Computed values

1. cesium lead tribromide (space group Cmcm, orthorhombic), uniaxial [100] strain of +2%, laterally clamped: r2SCAN meta-GGA energy relative to the unstrained cell 1.221 meV/atom, uniaxial stress, positive in tension 0.562 GPa
2. Pd₃Te₈ (space group R3̄, rhombohedral), P = 8 GPa: MS0 density of states within about 0.4 eV of the Fermi level 0.424 states/eV per atom
3. Ag₄Cu (space group Immm, orthorhombic): DFT (PBEsol) volume 15.7 Å³ per atom
4. Cu₄LiS₄ (space group P3̄m1, trigonal): DFT (PBEsol) density of states within about 0.2 eV of the Fermi level 0.248 states/eV per atom
5. Au₃HfNaTe₄ (space group P4̄3m, cubic), (001)-plane biaxial strain: +1.2%: HSE06 hybrid DFT electron effective mass 0.17 electron masses
6. ordered PbSe₀.₅Te₀.₅, freestanding sheet: r2SCAN meta-GGA electron effective mass 0.17 electron masses
7. BrCl₅Cs₂Sn (space group I4mm, tetragonal): mBEEF electron effective mass 0.65 electron masses
8. AuFe₄Ti₅ (space group P4/mmm, tetragonal): SG4 density of states within about 0.2 eV of the Fermi level 0.499 states/eV per atom